Computed values

Crystal & Symmetry & Case & Theory & Remark & Formation enthalpy [eV per atom] & measured \\
\hline
intermetallic Co3Fe2Ni5 & P4/mmm, #123 & - & SevenNet-0 (machine-learned potential) & - & 0.07 & - \\
W2Se3Te & P-3m1, #164 & P-3m1 configuration, 6% heteroatomic pairs & rev-vdW-DF2 & doubtful: it includes the strain energy of another functional's geometry & -0.35 & - \\
Al2GaBNP3 & Amm2, #38 & - & SevenNet-0 (machine-learned potential) & - & -0.45 & - \\
TiWCP & R3m, #160 & - & WC & doubtful: it includes the strain energy of another functional's geometry & -0.61 & - \\
potassium thallium chloride KTlCl2 & P-3m1, #164 & - & MACE-MPA-0 (machine-learned potential) & - & -1.57 & - \\
Sc2GaAlO6 & P-6m2 & - & PW91 & doubtful: it includes the strain energy of another functional's geometry & -2.99 & - \\
GeTe & Ibam, #72 & - & rVV10 & - & 0.06 & GeTe (R3m): formation enthalpy -32.64 kJ/mol (298 K) \\
lithium gold selenide LiAuSe & P6_3/mmc, #194 & - & r2SCAN meta-GGA & - & -0.55 & - \\
MoAs & P63/mmc & - & DFT-LDA & doubtful: it includes the strain energy of another functional's geometry & -0.22 & - \\
cadmium tin antimonide CdSnSb2 & R3m, #160 & - & GGA-PBE & - & -0.02 & - \\
Al8P7As & R3 & - & GGA-PBE & - & -0.45 & - \\
NiFe2 & Fm-3m & - & vdW-DF-C09 & - & 0.61 & - \\